Relaxed structures from a DFT study of these cases:
- a layer of atomic N on the Al/Rh-terminated RhAl(110) surface; 5.3 N atoms/nm²
- subsurface interstitial N under the Al/Rh-terminated RhAl(110) surface
- inward diffusion of N at the Al/Rh-terminated RhAl(110) surface
- outward diffusion of N at the Al/Rh-terminated RhAl(110) surface
- the transition state for diffusion of N into the Al/Rh-terminated RhAl(110) surface

They can include metastable forms, forms that only their symmetry keeps from distorting, and reference structures, such as a clean host or a free molecule. Many lattices were held, and may come from another functional. Learned potentials proposed many of the starting structures, and made any amorphous part.

A slab (36 Al, 4 N and 36 Rh atoms), relaxed in rev-vdW-DF2 with the first 24 atoms held:
76
Lattice="8.9631 0 0 -2.9877 8.4505 0 0 0 24.1" pbc="T T F"
Rh 4.482 0 5.5
Al 1.992 0.704 5.5
Rh -0.498 1.408 5.5
Al 5.975 2.113 5.5
Rh 3.486 2.817 5.5
Al 0.996 3.521 5.5
Rh -1.494 4.225 5.5
Al 4.979 4.929 5.5
Rh 2.49 5.634 5.5
Al 0 6.338 5.5
Rh -2.49 7.042 5.5
Al 3.984 7.746 5.5
Al 0 0 7.613
Rh 6.473 0.704 7.613
Al 3.984 1.408 7.613
Rh 1.494 2.113 7.613
Al -0.996 2.817 7.613
Rh 5.477 3.521 7.613
Al 2.988 4.225 7.613
Rh 0.498 4.929 7.613
Al -1.992 5.634 7.613
Rh 4.482 6.338 7.613
Al 1.992 7.042 7.613
Rh -0.498 7.746 7.613
Al 1.991 0.706 9.71
Rh -0.497 1.407 9.72
Al 5.974 2.111 9.71
Rh 3.488 2.819 9.724
Al 0.996 3.519 9.708
Rh 7.462 4.224 9.722
Al 4.979 4.931 9.71
Rh 2.491 5.632 9.72
Al -0.002 6.336 9.71
Rh -2.487 7.044 9.725
Al 3.983 7.744 9.708
Rh 1.487 8.449 9.722
Rh 6.457 0.693 11.799
Rh 1.503 2.113 11.814
Al 7.965 2.811 11.84
Rh 5.474 3.526 11.823
Rh 0.482 4.918 11.799
Rh 4.491 6.339 11.814
Al 1.99 7.037 11.84
Rh -0.501 7.751 11.823
Al 3.981 1.42 11.857
Al 2.983 4.22 11.853
Al -1.994 5.645 11.857
Al 5.971 8.445 11.853
Rh 8.437 1.402 13.848
Rh 2.462 5.627 13.848
Rh 4.485 0.008 13.92
Al 1.997 0.691 13.947
Al 5.977 2.115 13.925
Rh -1.491 4.234 13.92
Al 4.985 4.916 13.947
Al 0.001 6.34 13.925
Rh 3.47 2.819 13.965
Al 1 3.511 13.967
Rh 6.457 7.044 13.965
Al 3.988 7.737 13.967
Rh 6.489 0.728 15.915
Rh 1.293 1.981 15.895
Rh 0.514 4.954 15.915
Rh 4.28 6.206 15.895
Rh 5.507 3.478 15.962
Rh -0.469 7.704 15.962
Al 3.898 1.291 16.189
Al -1.038 3.02 16.188
Al 6.886 5.516 16.189
Al 1.95 7.245 16.187
Al 2.812 3.861 16.563
Al 5.8 8.086 16.564
N 8.378 1.382 16.857
N 2.402 5.608 16.857
N 4.156 2.798 17.239
N -1.819 7.023 17.239

A slab (36 Al, 4 N and 36 Rh atoms), relaxed in rev-vdW-DF2 with the first 24 atoms held:
76
Lattice="8.9631 0 0 -2.9877 8.4505 0 0 0 24.1" pbc="T T F"
Rh 4.482 0 5.5
Al 1.992 0.704 5.5
Rh -0.498 1.408 5.5
Al 5.975 2.113 5.5
Rh 3.486 2.817 5.5
Al 0.996 3.521 5.5
Rh -1.494 4.225 5.5
Al 4.979 4.929 5.5
Rh 2.49 5.634 5.5
Al 0 6.338 5.5
Rh -2.49 7.042 5.5
Al 3.984 7.746 5.5
Al 0 0 7.613
Rh 6.473 0.704 7.613
Al 3.984 1.408 7.613
Rh 1.494 2.113 7.613
Al -0.996 2.817 7.613
Rh 5.477 3.521 7.613
Al 2.988 4.225 7.613
Rh 0.498 4.929 7.613
Al -1.992 5.634 7.613
Rh 4.482 6.338 7.613
Al 1.992 7.042 7.613
Rh -0.498 7.746 7.613
Rh 4.486 0.004 9.724
Al 1.993 0.705 9.71
Rh 8.463 1.409 9.721
Al 5.975 2.112 9.707
Rh 3.488 2.816 9.721
Al 0.995 3.52 9.71
Rh 7.465 4.221 9.724
Al 4.979 4.928 9.706
Rh 2.485 5.632 9.723
Al 0 6.338 9.711
Rh -2.485 7.043 9.723
Al 3.984 7.748 9.706
Al 0.005 0.007 11.847
Rh 6.469 0.711 11.821
Rh 1.494 2.113 11.803
Rh 5.482 3.514 11.821
Al 2.984 4.218 11.847
Rh 0.49 4.927 11.813
Al -1.985 5.622 11.849
Rh 4.482 6.338 11.794
Al 1.985 7.053 11.849
Rh -0.49 7.749 11.813
Al 3.977 1.402 11.862
Al -0.989 2.823 11.862
Rh -0.458 1.43 13.881
Rh 3.447 2.795 13.881
Al 4.977 4.928 13.906
Rh 2.486 5.641 13.886
Al 0 6.338 13.926
Rh -2.485 7.034 13.885
Al 3.986 7.747 13.905
Rh 4.481 0.002 13.965
Al 1.992 0.683 13.971
Al 5.976 2.112 13.961
Al 0.996 3.542 13.971
Rh -1.493 4.223 13.965
Rh 6.642 0.731 15.88
Rh 1.494 2.112 15.948
Rh 5.31 3.493 15.88
Rh 4.482 6.337 15.883
Rh 0.528 5.009 15.952
Rh -0.528 7.666 15.952
Al 2.903 4.465 16.214
Al -2.902 8.21 16.213
Al 6.811 5.619 16.301
Al 2.153 7.056 16.301
Al 4.253 1.219 16.514
Al 7.699 3.005 16.514
N -0.344 1.449 16.728
N 3.333 2.775 16.729
N -0.906 4.644 17.265
N 0.907 8.03 17.265

A slab (36 Al, 4 N and 36 Rh atoms), relaxed in rev-vdW-DF2 with the first 24 atoms held:
76
Lattice="8.9631 0 0 -2.9877 8.4505 0 0 0 24.1" pbc="T T F"
Rh 4.482 0 5.5
Al 1.992 0.704 5.5
Rh -0.498 1.408 5.5
Al 5.975 2.113 5.5
Rh 3.486 2.817 5.5
Al 0.996 3.521 5.5
Rh -1.494 4.225 5.5
Al 4.979 4.929 5.5
Rh 2.49 5.634 5.5
Al 0 6.338 5.5
Rh -2.49 7.042 5.5
Al 3.984 7.746 5.5
Al 0 0 7.613
Rh 6.473 0.704 7.613
Al 3.984 1.408 7.613
Rh 1.494 2.113 7.613
Al -0.996 2.817 7.613
Rh 5.477 3.521 7.613
Al 2.988 4.225 7.613
Rh 0.498 4.929 7.613
Al -1.992 5.634 7.613
Rh 4.482 6.338 7.613
Al 1.992 7.042 7.613
Rh -0.498 7.746 7.613
Al 1.998 0.709 9.709
Rh -0.498 1.408 9.715
Al 5.97 2.108 9.709
Rh 3.489 2.819 9.731
Al 1.004 3.522 9.707
Rh 7.466 4.223 9.717
Al 4.974 4.928 9.71
Rh 2.49 5.634 9.723
Al 0.006 6.339 9.71
Rh -2.486 7.044 9.717
Al 3.976 7.745 9.707
Rh 1.49 8.448 9.731
Al 8.955 0.003 11.822
Rh 6.453 0.697 11.809
Rh 1.515 2.12 11.809
Al -0.988 2.814 11.822
Rh 5.477 3.514 11.819
Rh 0.505 4.927 11.802
Al -1.992 5.634 11.828
Rh 4.475 6.34 11.802
Rh -0.497 7.753 11.819
Al 3.984 1.408 11.886
Al 2.991 4.227 11.888
Al 1.989 7.041 11.888
Rh -0.498 1.408 13.824
Al 1.992 0.695 13.942
Al 5.976 2.122 13.942
Rh -1.465 4.222 13.878
Al 4.992 4.916 13.92
Rh 2.49 5.634 13.931
Al -0.012 6.351 13.92
Rh 6.445 7.045 13.878
Rh 4.471 0.009 14
Rh 3.497 2.808 14
Al 1.017 3.517 13.956
Al 3.964 7.75 13.956
Rh 6.621 0.8 15.897
Rh 1.347 2.017 15.897
Rh 0.508 4.971 15.903
Rh 4.473 6.296 15.903
Rh 5.582 3.561 15.955
Al -1.991 5.634 16.026
Rh -0.601 7.706 15.955
Al -0.992 3.075 16.244
Al 5.973 8.192 16.244
Al 3.984 1.407 16.531
Al 2.882 3.877 16.473
N 2.49 5.633 16.532
Al 2.098 7.389 16.473
N -0.498 1.408 16.862
N 4.271 3.041 17.336
N 0.71 8.225 17.336

A slab (36 Al, 4 N and 36 Rh atoms), relaxed in rev-vdW-DF2 with the first 24 atoms held:
76
Lattice="8.9631 0 0 -2.9877 8.4505 0 0 0 24.1" pbc="T T F"
Rh 4.482 0 5.5
Al 1.992 0.704 5.5
Rh -0.498 1.408 5.5
Al 5.975 2.113 5.5
Rh 3.486 2.817 5.5
Al 0.996 3.521 5.5
Rh -1.494 4.225 5.5
Al 4.979 4.929 5.5
Rh 2.49 5.634 5.5
Al 0 6.338 5.5
Rh -2.49 7.042 5.5
Al 3.984 7.746 5.5
Al 0 0 7.613
Rh 6.473 0.704 7.613
Al 3.984 1.408 7.613
Rh 1.494 2.113 7.613
Al -0.996 2.817 7.613
Rh 5.477 3.521 7.613
Al 2.988 4.225 7.613
Rh 0.498 4.929 7.613
Al -1.992 5.634 7.613
Rh 4.482 6.338 7.613
Al 1.992 7.042 7.613
Rh -0.498 7.746 7.613
Al 1.994 0.707 9.711
Rh -0.493 1.411 9.721
Al 5.975 2.111 9.71
Rh 3.492 2.821 9.727
Al 0.996 3.521 9.711
Rh 7.463 4.221 9.727
Al 4.98 4.931 9.71
Rh 2.485 5.631 9.721
Al -0.002 6.335 9.711
Rh -2.484 7.045 9.722
Al 3.984 7.746 9.707
Rh 1.488 8.447 9.722
Al -0.004 0.012 11.836
Rh 6.464 0.701 11.806
Al 3.989 1.408 11.842
Rh 1.516 2.123 11.825
Al 7.969 2.805 11.846
Rh 5.478 3.521 11.837
Al 2.986 4.237 11.846
Rh 0.476 4.919 11.825
Al 6.966 5.635 11.842
Rh 4.491 6.341 11.806
Al 1.997 7.03 11.836
Rh -0.498 7.746 11.828
Al 1.989 0.696 13.941
Rh -0.498 1.412 13.878
Rh 3.506 2.821 13.948
Rh 7.449 4.222 13.948
Rh 2.49 5.63 13.878
Al 0.004 6.346 13.941
Rh 6.451 7.043 13.911
Rh 1.517 8.449 13.911
Al 5.982 2.115 13.963
Al 0.996 3.521 13.967
Al 4.973 4.927 13.963
Al 3.984 7.746 13.955
Rh 6.513 0.729 15.931
Rh 1.469 2.059 15.934
Rh 0.523 4.983 15.934
Rh 4.442 6.313 15.931
Rh -0.498 7.746 15.932
Al 3.965 1.373 16.085
Rh 5.478 3.521 16.11
Al -1.973 5.669 16.085
Al -0.981 3.035 16.191
Al 2.973 4.008 16.191
Al 1.94 7.282 16.281
Al 6.028 8.21 16.282
N 8.443 1.397 16.851
N 2.512 5.646 16.851
N 5.478 3.52 18.101
N 5.478 3.52 19.227

A slab (36 Al, 4 N and 36 Rh atoms), relaxed in rev-vdW-DF2 with the first 24 atoms held:
76
Lattice="8.9631 0 0 -2.9877 8.4505 0 0 0 24.1" pbc="T T F"
Rh 4.482 0 5.5
Al 1.992 0.704 5.5
Rh -0.498 1.408 5.5
Al 5.975 2.113 5.5
Rh 3.486 2.817 5.5
Al 0.996 3.521 5.5
Rh -1.494 4.225 5.5
Al 4.979 4.929 5.5
Rh 2.49 5.634 5.5
Al 0 6.338 5.5
Rh -2.49 7.042 5.5
Al 3.984 7.746 5.5
Al 0 0 7.613
Rh 6.473 0.704 7.613
Al 3.984 1.408 7.613
Rh 1.494 2.113 7.613
Al -0.996 2.817 7.613
Rh 5.477 3.521 7.613
Al 2.988 4.225 7.613
Rh 0.498 4.929 7.613
Al -1.992 5.634 7.613
Rh 4.482 6.338 7.613
Al 1.992 7.042 7.613
Rh -0.498 7.746 7.613
Rh 4.482 0.001 9.727
Al 1.998 0.708 9.708
Rh 8.463 1.407 9.716
Al 5.968 2.108 9.71
Rh 3.483 2.814 9.731
Al 1.002 3.522 9.704
Rh 7.466 4.222 9.716
Al 4.974 4.928 9.708
Rh 2.495 5.637 9.731
Al 0.008 6.341 9.707
Rh -2.487 7.045 9.717
Al 3.978 7.745 9.71
Al -0.003 0.008 11.824
Rh 6.457 0.693 11.814
Rh 1.504 2.115 11.816
Al 7.966 2.805 11.821
Rh 5.465 3.517 11.812
Rh 0.505 4.928 11.797
Al -1.988 5.638 11.813
Rh 4.485 6.342 11.818
Rh -0.484 7.759 11.814
Al 3.988 1.413 11.897
Al 2.988 4.226 11.871
Al 1.995 7.042 11.89
Rh -1.488 4.23 13.849
Al 1.999 0.726 13.945
Rh 8.441 1.397 13.853
Al 0.997 3.523 13.937
Al 4.983 4.917 13.911
Al 0.013 6.332 13.909
Rh -2.469 7.056 13.871
Rh 4.522 0.017 13.98
Al 5.976 2.137 13.959
Rh 3.484 2.832 13.998
Rh 2.475 5.622 13.962
Al 3.996 7.716 13.967
Rh 6.571 0.708 15.936
Rh 1.317 2.071 15.904
Rh 0.431 4.921 15.934
Rh 4.606 6.277 15.915
Rh -0.501 7.738 15.884
Rh 5.546 3.593 15.964
Al -1.929 5.646 16.032
Al 7.877 3.009 16.12
N 4.552 0.05 16.346
Al -2.886 8.208 16.264
Al 3.688 1.624 16.438
Al 2.267 6.851 16.404
Al 2.866 4.124 16.674
N 8.409 1.386 16.804
N 4.237 3.121 17.361
N 1.754 5.393 17.374

A slab (36 Al, 4 N and 36 Rh atoms), relaxed in rev-vdW-DF2 with the first 24 atoms held:
76
Lattice="8.9631 0 0 -2.9877 8.4505 0 0 0 24.1" pbc="T T F"
Rh 4.482 0 5.5
Al 1.992 0.704 5.5
Rh -0.498 1.408 5.5
Al 5.975 2.113 5.5
Rh 3.486 2.817 5.5
Al 0.996 3.521 5.5
Rh -1.494 4.225 5.5
Al 4.979 4.929 5.5
Rh 2.49 5.634 5.5
Al 0 6.338 5.5
Rh -2.49 7.042 5.5
Al 3.984 7.746 5.5
Al 0 0 7.613
Rh 6.473 0.704 7.613
Al 3.984 1.408 7.613
Rh 1.494 2.113 7.613
Al -0.996 2.817 7.613
Rh 5.477 3.521 7.613
Al 2.988 4.225 7.613
Rh 0.498 4.929 7.613
Al -1.992 5.634 7.613
Rh 4.482 6.338 7.613
Al 1.992 7.042 7.613
Rh -0.498 7.746 7.613
Al 1.992 0.705 9.709
Rh 8.464 1.408 9.719
Al 5.973 2.109 9.707
Rh 3.488 2.816 9.722
Al 0.997 3.519 9.71
Rh -1.492 4.224 9.721
Al 4.979 4.931 9.709
Rh 2.488 5.635 9.722
Al 0.001 6.338 9.713
Rh -2.487 7.046 9.722
Al 3.979 7.748 9.708
Rh 1.487 8.449 9.73
Al 8.952 0.006 11.839
Rh 6.454 0.701 11.812
Rh 1.499 2.104 11.81
Al -0.994 2.81 11.838
Rh 5.48 3.519 11.817
Al 2.984 4.223 11.829
Rh 0.495 4.927 11.818
Al -1.98 5.639 11.832
Rh 4.479 6.341 11.812
Rh -0.5 7.751 11.836
Al 3.984 1.409 11.865
Al 1.988 7.045 11.864
Rh 8.444 1.402 13.862
Rh 3.408 2.799 13.917
Rh -1.488 4.222 13.924
Al 5.08 4.943 13.857
Rh 2.445 5.603 13.897
Al -0.002 6.339 13.939
Rh 6.448 7.045 13.917
Rh 4.495 0.012 13.977
Al 1.985 0.695 13.959
Al 5.97 2.111 13.967
Al 0.954 3.503 13.994
Al 3.966 7.768 13.957
N 3.874 4.49 15.218
Rh 1.352 2.015 15.923
Rh 4.428 6.385 15.93
Rh -0.517 7.717 15.935
Rh 6.545 0.745 15.974
Rh 5.565 3.45 16.034
Rh 0.512 4.987 15.97
Al -1.979 5.617 16.095
Al -0.992 3.051 16.297
Al 1.969 7.249 16.335
Al 3.882 1.3 16.351
Al 6.033 8.199 16.399
Al 2.862 3.994 16.761
N 8.437 1.396 16.93
N 2.138 5.634 17.161
N 4.15 2.801 17.369

A slab (36 Al, 4 N and 36 Rh atoms), relaxed in rev-vdW-DF2 with the first 24 atoms held:
76
Lattice="8.9631 0 0 -2.9877 8.4505 0 0 0 24.1" pbc="T T F"
Rh 4.482 0 5.5
Al 1.992 0.704 5.5
Rh -0.498 1.408 5.5
Al 5.975 2.113 5.5
Rh 3.486 2.817 5.5
Al 0.996 3.521 5.5
Rh -1.494 4.225 5.5
Al 4.979 4.929 5.5
Rh 2.49 5.634 5.5
Al 0 6.338 5.5
Rh -2.49 7.042 5.5
Al 3.984 7.746 5.5
Al 0 0 7.613
Rh 6.473 0.704 7.613
Al 3.984 1.408 7.613
Rh 1.494 2.113 7.613
Al -0.996 2.817 7.613
Rh 5.477 3.521 7.613
Al 2.988 4.225 7.613
Rh 0.498 4.929 7.613
Al -1.992 5.634 7.613
Rh 4.482 6.338 7.613
Al 1.992 7.042 7.613
Rh -0.498 7.746 7.613
Rh 4.476 0 9.732
Al 1.996 0.703 9.703
Rh -0.498 1.407 9.714
Al 5.973 2.11 9.715
Rh 3.495 2.819 9.732
Al 1.001 3.521 9.703
Rh 7.462 4.225 9.722
Al 4.978 4.93 9.714
Rh 2.49 5.634 9.721
Al 0.001 6.341 9.707
Rh -2.487 7.044 9.723
Al 3.979 7.746 9.71
Rh 6.455 0.696 11.811
Rh 1.505 2.107 11.805
Al 7.967 2.812 11.812
Rh 5.477 3.523 11.846
Rh 0.492 4.924 11.805
Al -1.996 5.645 11.843
Rh 4.483 6.34 11.817
Rh -0.503 7.751 11.833
Al 5.966 8.446 11.834
Al 3.985 1.417 11.873
Al 3.008 4.232 11.853
Al 1.993 7.039 11.86
Rh 8.392 1.387 13.84
Al 1.14 3.55 13.835
Rh 7.436 4.25 13.909
Rh 2.48 5.637 13.904
Al 0.001 6.352 13.935
Rh 6.434 7.037 13.935
Rh 4.479 0.006 13.958
Al 1.986 0.676 13.953
Al 5.941 2.105 13.989
Rh 3.478 2.803 14.008
Al 4.966 4.92 13.972
Al 3.971 7.744 13.98
N -0.136 3.127 15.121
Rh 4.387 6.279 15.947
Rh 6.507 0.719 15.967
Rh 1.308 1.913 15.956
Rh 5.516 3.519 16
Rh 0.511 4.947 15.974
Rh -0.547 7.686 15.966
Al 6.92 5.599 16.154
Al 3.84 1.305 16.343
Al 1.912 7.281 16.255
Al 5.96 8.145 16.417
Al 2.856 3.873 16.608
Al 7.783 2.952 16.666
N 2.459 5.641 16.813
N 8.302 1.248 17.123
N 4.197 2.842 17.322

A slab (36 Al, 4 N and 36 Rh atoms), relaxed in rev-vdW-DF2 with the first 24 atoms held:
76
Lattice="8.9631 0 0 -2.9877 8.4505 0 0 0 24.1" pbc="T T F"
Rh 4.482 0 5.5
Al 1.992 0.704 5.5
Rh -0.498 1.408 5.5
Al 5.975 2.113 5.5
Rh 3.486 2.817 5.5
Al 0.996 3.521 5.5
Rh -1.494 4.225 5.5
Al 4.979 4.929 5.5
Rh 2.49 5.634 5.5
Al 0 6.338 5.5
Rh -2.49 7.042 5.5
Al 3.984 7.746 5.5
Al 0 0 7.613
Rh 6.473 0.704 7.613
Al 3.984 1.408 7.613
Rh 1.494 2.113 7.613
Al -0.996 2.817 7.613
Rh 5.477 3.521 7.613
Al 2.988 4.225 7.613
Rh 0.498 4.929 7.613
Al -1.992 5.634 7.613
Rh 4.482 6.338 7.613
Al 1.992 7.042 7.613
Rh -0.498 7.746 7.613
Rh 4.48 -0.001 9.728
Al 1.995 0.707 9.706
Rh 8.461 1.408 9.716
Al 5.974 2.111 9.715
Rh 3.492 2.822 9.728
Al 0.999 3.522 9.705
Rh 7.465 4.223 9.722
Al 4.98 4.929 9.712
Rh 2.492 5.634 9.724
Al 0.005 6.337 9.707
Rh -2.483 7.043 9.72
Al 3.981 7.746 9.71
Rh 6.461 0.701 11.819
Rh 1.51 2.115 11.81
Al -0.992 2.812 11.832
Rh 5.478 3.523 11.84
Rh 0.497 4.925 11.807
Al -1.987 5.638 11.841
Rh 4.496 6.337 11.81
Rh -0.489 7.751 11.825
Al 5.963 8.449 11.822
Al 3.985 1.425 11.851
Al 2.988 4.231 11.863
Al 2.002 7.038 11.859
Rh -0.493 1.405 13.849
Rh 4.533 0.033 13.949
Al 1.934 0.665 13.872
Rh -1.466 4.235 13.909
Rh 2.504 5.643 13.892
Al 0.019 6.331 13.927
Rh 6.463 7.042 13.924
Al 6.02 2.146 13.983
Rh 3.488 2.858 13.997
Al 0.996 3.531 13.959
Al 5 4.918 13.968
Al 3.999 7.732 13.96
N 3.163 1.163 15.308
Rh 6.606 0.728 15.929
Rh 1.341 2.006 15.935
Rh 0.543 4.965 15.944
Rh 4.455 6.28 15.941
Rh -0.469 7.691 15.949
Rh 5.575 3.546 16.003
Al -1.97 5.624 16.11
Al -1.013 3.052 16.251
Al 2.011 7.279 16.304
Al 6.018 8.15 16.34
Al 2.905 3.863 16.675
Al 4.319 1.296 16.783
N 2.525 5.622 16.786
N -0.472 1.4 16.88
N 4.279 2.981 17.475

A slab (36 Al, 4 N and 36 Rh atoms), relaxed in rev-vdW-DF2 with the first 24 atoms held:
76
Lattice="8.9631 0 0 -2.9877 8.4505 0 0 0 24.1" pbc="T T F"
Rh 4.482 0 5.5
Al 1.992 0.704 5.5
Rh -0.498 1.408 5.5
Al 5.975 2.113 5.5
Rh 3.486 2.817 5.5
Al 0.996 3.521 5.5
Rh -1.494 4.225 5.5
Al 4.979 4.929 5.5
Rh 2.49 5.634 5.5
Al 0 6.338 5.5
Rh -2.49 7.042 5.5
Al 3.984 7.746 5.5
Al 0 0 7.613
Rh 6.473 0.704 7.613
Al 3.984 1.408 7.613
Rh 1.494 2.113 7.613
Al -0.996 2.817 7.613
Rh 5.477 3.521 7.613
Al 2.988 4.225 7.613
Rh 0.498 4.929 7.613
Al -1.992 5.634 7.613
Rh 4.482 6.338 7.613
Al 1.992 7.042 7.613
Rh -0.498 7.746 7.613
Rh 4.484 0 9.73
Al 2.006 0.709 9.717
Rh -0.49 1.398 9.705
Al 5.953 2.105 9.694
Rh 3.491 2.826 9.744
Al 0.999 3.522 9.704
Rh -1.496 4.235 9.717
Al 4.976 4.934 9.715
Rh 2.491 5.631 9.736
Al 0.01 6.345 9.717
Rh -2.475 7.047 9.723
Al 3.983 7.74 9.709
Al 7.82 2.748 11.675
Rh 6.469 0.688 11.822
Rh 1.561 2.076 11.838
Rh 0.505 4.996 11.841
Al -1.993 5.667 11.845
Rh 4.505 6.348 11.819
Al -2.976 8.427 11.832
Al 4.013 1.423 11.889
Rh 5.489 3.539 11.853
Al 3.022 4.24 11.908
Al 2.011 7.047 11.872
Rh -0.467 7.766 11.851
N 0.075 3.196 12.956
Rh -0.418 1.336 13.883
Rh 2.549 5.685 13.919
Rh 4.549 0.032 13.984
Al 2.078 0.704 14.02
Al 6.044 2.13 13.978
Rh 3.58 2.82 14.021
Rh -1.44 4.323 13.959
Al 5.027 4.95 13.991
Al 0.069 6.4 14.008
Rh -2.479 7.05 13.962
Al 4.031 7.762 14.002
Al 1.274 3.61 14.275
Rh 6.569 0.768 15.961
Rh 1.398 2.002 16.023
Rh 5.636 3.559 16.001
Rh 4.463 6.307 15.982
Rh -0.467 7.748 16.003
Rh 0.568 5.041 16.06
Al -1.951 5.663 16.157
Al 1.991 7.323 16.336
Al 6.02 8.215 16.312
Al 3.951 1.355 16.356
Al -0.937 3.091 16.365
Al 2.913 3.919 16.714
N 8.445 1.397 16.946
N 2.598 5.702 16.907
N 4.321 2.901 17.317

A slab (36 Al, 4 N and 36 Rh atoms), relaxed in rev-vdW-DF2 with the first 24 atoms held:
76
Lattice="8.9631 0 0 -2.9877 8.4505 0 0 0 24.1" pbc="T T F"
Rh 4.482 0 5.5
Al 1.992 0.704 5.5
Rh -0.498 1.408 5.5
Al 5.975 2.113 5.5
Rh 3.486 2.817 5.5
Al 0.996 3.521 5.5
Rh -1.494 4.225 5.5
Al 4.979 4.929 5.5
Rh 2.49 5.634 5.5
Al 0 6.338 5.5
Rh -2.49 7.042 5.5
Al 3.984 7.746 5.5
Al 0 0 7.613
Rh 6.473 0.704 7.613
Al 3.984 1.408 7.613
Rh 1.494 2.113 7.613
Al -0.996 2.817 7.613
Rh 5.477 3.521 7.613
Al 2.988 4.225 7.613
Rh 0.498 4.929 7.613
Al -1.992 5.634 7.613
Rh 4.482 6.338 7.613
Al 1.992 7.042 7.613
Rh -0.498 7.746 7.613
Rh 4.473 0.014 9.722
Al 1.988 0.705 9.716
Rh -0.498 1.407 9.724
Al 5.979 2.113 9.717
Rh 3.494 2.805 9.725
Al 0.997 3.506 9.704
Rh 7.447 4.218 9.72
Al 4.982 4.921 9.711
Rh 2.485 5.632 9.679
Al -0.008 6.348 9.706
Rh -2.473 7.05 9.725
Al 3.981 7.756 9.707
Rh 6.478 0.721 11.83
Rh 1.491 2.095 11.84
Rh 0.459 4.914 11.762
Rh 4.52 6.349 11.779
Al 3.989 1.413 11.909
Al -0.978 2.826 11.854
Rh 5.499 3.517 11.86
Al 3.08 3.968 11.889
Al -1.991 5.637 11.863
Al 1.916 7.286 11.869
Rh -0.512 7.757 11.855
Al 5.956 8.441 11.86
N 2.486 5.622 12.25
Rh 8.448 1.412 13.876
Rh -1.474 4.23 13.936
Rh 4.501 0.023 14.018
Al 1.992 0.702 13.988
Al 5.993 2.124 13.994
Al 1.004 3.51 14.021
Al 5.018 4.921 14.008
Al 0.002 6.354 13.974
Rh -2.491 7.052 13.95
Al 4.003 7.768 14.027
Rh 3.49 2.811 14.066
Rh 2.519 5.628 14.291
Rh 6.525 0.75 15.987
Rh 1.304 2.002 15.956
Rh 5.551 3.523 16.021
Rh 0.422 4.958 16.005
Rh 4.567 6.345 16.022
Rh -0.509 7.731 15.985
Al -1.988 5.63 16.152
Al -1.034 3.041 16.291
Al 1.927 7.329 16.336
Al 3.865 1.331 16.379
Al 6.042 8.209 16.408
N 2.544 5.643 16.546
Al 2.827 3.858 16.554
N 8.389 1.387 16.942
N 4.208 2.901 17.317

A slab (36 Al, 4 N and 36 Rh atoms), relaxed in rev-vdW-DF2 with the first 24 atoms held:
76
Lattice="8.9631 0 0 -2.9877 8.4505 0 0 0 24.1" pbc="T T F"
Rh 4.482 0 5.5
Al 1.992 0.704 5.5
Rh -0.498 1.408 5.5
Al 5.975 2.113 5.5
Rh 3.486 2.817 5.5
Al 0.996 3.521 5.5
Rh -1.494 4.225 5.5
Al 4.979 4.929 5.5
Rh 2.49 5.634 5.5
Al 0 6.338 5.5
Rh -2.49 7.042 5.5
Al 3.984 7.746 5.5
Al 0 0 7.613
Rh 6.473 0.704 7.613
Al 3.984 1.408 7.613
Rh 1.494 2.113 7.613
Al -0.996 2.817 7.613
Rh 5.477 3.521 7.613
Al 2.988 4.225 7.613
Rh 0.498 4.929 7.613
Al -1.992 5.634 7.613
Rh 4.482 6.338 7.613
Al 1.992 7.042 7.613
Rh -0.498 7.746 7.613
Al 1.972 0.732 9.698
Rh 8.458 1.413 9.724
Al 5.977 2.121 9.726
Rh 3.501 2.836 9.733
Al 1.005 3.522 9.714
Rh -1.485 4.221 9.731
Al 4.997 4.934 9.717
Rh 2.511 5.626 9.722
Al 0.006 6.308 9.7
Rh 6.467 7.04 9.709
Al 3.992 7.742 9.721
Rh 1.465 8.443 9.693
Rh 1.509 2.135 11.834
Rh 0.518 4.914 11.838
Rh 4.549 6.341 11.838
Rh -0.546 7.74 11.771
Al 0.019 0.017 11.853
N 4.468 0.002 11.912
Rh 6.542 0.726 11.894
Al 3.926 1.715 11.926
Al -0.971 2.817 11.865
Rh 5.538 3.561 11.864
Al 3.025 4.242 11.911
Al -1.942 5.651 11.854
Al 2.134 6.777 11.898
Rh -0.444 1.426 13.897
Rh -1.401 4.26 13.945
Rh -2.445 7.057 13.934
Al 2.059 0.729 13.976
Al 6.073 2.187 14.04
Al 1.068 3.533 14.018
Al 5.069 4.943 14.009
Rh 2.568 5.634 13.987
Al 0.084 6.37 13.964
Al 4.085 7.745 14.042
Rh 4.667 0.081 14.071
Rh 3.553 2.857 14.069
Rh 6.617 0.764 16.023
Rh 1.399 2.023 15.952
Rh 5.644 3.558 16.049
Rh 0.593 5.003 15.975
Rh 4.524 6.308 15.992
Rh -0.454 7.749 15.958
Al -1.906 5.657 16.128
Al 3.962 1.339 16.333
Al -0.924 3.074 16.289
Al 1.992 7.319 16.319
Al -2.883 8.204 16.35
Al 2.92 3.897 16.62
N 2.588 5.673 16.798
N -0.481 1.4 16.925
N 4.292 2.882 17.318
